Simulation summary

Measurements on unstrained AlSb (F-43m) find a static permittivity of 11 (300 K). r2SCAN predicts that zinc-blende aluminum antimonide ([110] axis strained by -2.4%, remaining dimensions unchanged) has a static dielectric constant of 11.3. PBEsol predicts that MgZnSe2 (magnesium zinc selenide) (No. 156) has a static dielectric constant of 8.8. PBEsol predicts that silver(I) tetrafluoroborate (AgBF4) (No. 63) (same cell size and shape as NaBF4) has a static dielectric constant of 5.7. PBE gives K2NaCl3 (potassium sodium chloride) (No. 164) ((0001) in-plane biaxial strain of +2.4%, no out-of-plane cell relaxation) a static dielectric constant of 7.2. PBEsol predicts that Na6S5O (P31m) (-0.5% biaxial strain in the (0001) plane) (remark: doubtful) has a static dielectric constant of 8.5. PBE gives Mg3ZnO4 (magnesium zinc oxide) (No. 221) (+0.5% uniaxial deformation along [110]) a static dielectric constant of 14.0. PBEsol predicts that GaAlN2 (gallium aluminum nitride) (No. 156) (-1% uniaxial deformation along [0001]) has a static dielectric constant of 9.4. PBE predicts that MgCdS2 (magnesium cadmium sulfide) (No. 166) (biaxially strained by +0.75% in the (0001) plane) has a static dielectric constant of 26.6. PBE predicts that YAlGa2N4 (Pm) has a static dielectric constant of 11.9. PBEsol gives GeSnO4 (P-4m2) (remark: doubtful) a static dielectric constant of 75.0. PBEsol predicts that silver aluminate (AgAlO2) (No. 194) ((0001) in-plane biaxial strain of +4.5%, no out-of-plane cell relaxation) has a static dielectric constant of 10.8. PBEsol gives wurtzite boron arsenide (No. 186) a static dielectric constant of 9.8. When unstrained Si3N4 (phase not stated) is measured, the static permittivity is 7.5 (300 K). PBEsol gives willemite-II silicon nitride (No. 220) (biaxially strained by -2% in the (001) plane) a static dielectric constant of 9.6. Measurements on unstrained LiF (NaCl structure, Fm-3m) find a static permittivity of 9.27. PBEsol predicts that wurtzite lithium fluoride (biaxially strained by +1% in the (0001) plane) has a static dielectric constant of 4.5. In experiments on unstrained AlYO3 (Pnma), the static permittivity is 16 (298 K). PBEsol gives AlYO3 (aluminum yttrium oxide) (No. 156) (biaxially strained by +2% in the (0001) plane) a static dielectric constant of 15.6. Experiment gives unstrained MgO (Fm-3m) a static permittivity of 10 (298 K). PBE predicts that magnesium oxide (MgO) (No. 225) (biaxially strained by -1.2% in the (111) plane) has a static dielectric constant of 10.0. PBE predicts that Si9Ge3N16 (P1) has a static dielectric constant of 8.6. Experimentally, SiO2 (amorphous, fused quartz) has a static permittivity of 3.9 (at 1 MHz). PBE predicts that orthorhombic tridymite (silica) (No. 20) has a static dielectric constant of 4.0. PBEsol predicts that InAlN2 (indium aluminum nitride) (No. 156) (same cell size and shape as GaAlN2) has a static dielectric constant of 8.8. Measurements on HfSiO4 (amorphous) find a static permittivity of 11. PBEsol predicts that hafnium silicate (HfSiO4) (No. 65) has a static dielectric constant of 21.8. PBEsol gives MgZnO2 (magnesium zinc oxide) (No. 160) a static dielectric constant of 7.7. Experimentally, unstrained ZrO2 (phase not stated) has a static permittivity of 25 (approximate value). PBE predicts that polar orthorhombic zirconium dioxide ([001] axis strained by +1.6%, remaining dimensions unchanged) has a static dielectric constant of 30.8. r2SCAN gives Li2SrSnS4 (lithium strontium tin sulfide) (No. 121) a static dielectric constant of 9.9. LDA gives antiperovskite ClNa3O a static dielectric constant of 14.7.